- α-cristobalite SiO2(101) surface with 4.9 single silanol groups per nm², gain peak (mostly the antisymmetric deformation of CH3 bonded to O) in the infrared difference spectrum (after less before, reacting groups only, field normal to the surface, 20 cm-1 line width) of the step O-H* + SiPh(OMe)3 → O-SiPh(OMe)2* + MeOH, in-plane cell area of 1.6 nm²: r2SCAN+rVV10 (remark: such values missed their lab check in r2SCAN+rVV10; the product may have lower forms) harmonic wavenumber 1480 cm^-1